Co2CrS4 [P-42m] by LDA (remark: doubtful: it relaxed to a cell whose proportions differ from the given one's by over 8%) -> density of states within about 0.4 eV of the Fermi level 0.778 states/eV per atom, largest spin moment on one atom 0.000 μB
Ni2PtAg3Bi6 [R-3], under biaxial strain of +1% in the (0001) plane, other dimensions fixed by r²SCAN+SOC -> density of states within about 0.4 eV of the Fermi level 0.393 states/eV per atom, energy relative to the unstrained cell 2.484 meV/atom, mean in-plane stress, positive in tension 1.630 GPa
Ca5NbO6 [C2/m] by optB86b-vdW -> density of states within about 0.4 eV of the Fermi level 0.482 states/eV per atom
Co8RhPt [P4/m] by optB88-vdW -> density of states within about 0.4 eV of the Fermi level 1.293 states/eV per atom, spin polarisation near the Fermi level -51.48 %, largest spin moment on one atom 1.705 μB
Ti3MoRu2 [P4/mmm] by PBEsol -> density of states within about 0.4 eV of the Fermi level 0.670 states/eV per atom
MoWRh6 [P-6m2] by LDA -> density of states within about 0.4 eV of the Fermi level 0.739 states/eV per atom, energy of mixing from WRh3 and MoRh3 in the P63/mmc structure -0.555 meV/atom
Y6Zn3AlGa2 [Immm] by r²SCAN+D3(BJ)-ATM -> density of states within about 0.4 eV of the Fermi level 0.558 states/eV per atom
Co3RhO8 [R-3m] by r²SCAN+D3(BJ) (remark: doubtful) -> density of states within about 0.4 eV of the Fermi level 0.647 states/eV per atom, spin polarisation near the Fermi level -28.01 %, highest zone-centre vibration of the computed cell 604.7 cm⁻¹, largest spin moment on one atom 0.721 μB, energy of mixing from CoO2 and RhO2 in the R-3m structure 17.93 meV/atom
Cu2HgSnSe2Te2 [C2] by mBEEF -> density of states within about 0.4 eV of the Fermi level 0.125 states/eV per atom
MgTiPd2 [Immm] by PBEsol -> density of states within about 0.4 eV of the Fermi level 0.850 states/eV per atom, highest zone-centre vibration of the computed cell 303.2 cm⁻¹
InAl5P4Bi2 [P3m1] by PBEsol+D3(BJ) -> density of states within about 0.4 eV of the Fermi level 0.198 states/eV per atom
CdPbBi2 [I-42d] by MS-B86bl -> density of states within about 0.4 eV of the Fermi level 0.279 states/eV per atom
B2 CoHf by r²SCAN-L -> density of states within about 0.4 eV of the Fermi level 0.528 states/eV per atom, spin polarisation near the Fermi level 55.01 %, largest spin moment on one atom 1.226 μB
Hf2FeCoAl8 [I4/mmm] by MS0 -> density of states within about 0.4 eV of the Fermi level 0.337 states/eV per atom, spin polarisation near the Fermi level 9.80 %, largest spin moment on one atom 1.120 μB
Hf5InN4 [Pm] by rVV10 -> density of states within about 0.4 eV of the Fermi level 0.309 states/eV per atom, shear modulus (Hill average) 93.32 GPa, Young's modulus (Hill average) 234.2 GPa, highest zone-centre vibration of the computed cell 532.3 cm⁻¹, energy of mixing from In3N2 and Hf3N2 in the R-3m structure -68.91 meV/atom, Poisson's ratio (Hill average) 0.255
FeRh2In [R-3m] by r²SCAN (remark: not the ground state) -> density of states within about 0.4 eV of the Fermi level 0.592 states/eV per atom, largest spin moment on one atom 3.552 μB
MgAgAl [Imma] by r²SCAN+rVV10 -> density of states within about 0.4 eV of the Fermi level 0.241 states/eV per atom
Nb6C3N2 [C2/m] by HSE06 -> density of states within about 0.4 eV of the Fermi level 0.310 states/eV per atom
CuAgGe4P6 [Cm] by PBEsol -> density of states within about 0.4 eV of the Fermi level 0.138 states/eV per atom, shear modulus (Hill average) 42.90 GPa, Young's modulus (Hill average) 109.8 GPa, highest zone-centre vibration of the computed cell 397.4 cm⁻¹, energy of mixing from CuGe2P3 and AgGe2P3 in the Imm2 structure 6.746 meV/atom, Poisson's ratio (Hill average) 0.280
GdYMn2Fe2Si4 [C222] by PBEsol -> density of states within about 0.4 eV of the Fermi level 0.669 states/eV per atom, spin polarisation near the Fermi level -30.01 %, highest zone-centre vibration of the computed cell 419.6 cm⁻¹, largest spin moment on one atom 6.974 μB, energy of mixing from YMnFeSi2 and GdMnFeSi2 in the I-4m2 structure 0.070 meV/atom
Cr2InGaO8 [Imm2], lattice fixed to that of Mo2InGaO8 by r²SCAN+rVV10 -> density of states within about 0.4 eV of the Fermi level 0.344 states/eV per atom, spin polarisation near the Fermi level 99.84 %, largest spin moment on one atom 1.605 μB
TiSeTe [F-43m], lattice fixed to that of HfSeTe by LAK -> density of states within about 0.4 eV of the Fermi level 0.439 states/eV per atom
Si5C [Imm2] by LDA -> density of states within about 0.4 eV of the Fermi level 0.085 states/eV per atom
NbVS5 [Pnma] by r²SCAN -> density of states within about 0.4 eV of the Fermi level 0.321 states/eV per atom